Simulation summary

Q: What does rev-vdW-DF2 give for the surface reaction CH2NH2_ads → CHNH2_ads + H_ads on single-crystal Ru(0001)?
A: The C–H distance in the transition state, breaking bond is 1.59 Å, the imaginary frequency of the transition state (magnitude, rigid slab) is 824 1/cm, the q_Bader(ads) at the TS is -0.26 e and the E_ZPE(TS) − E_ZPE(IS) is -0.12 eV.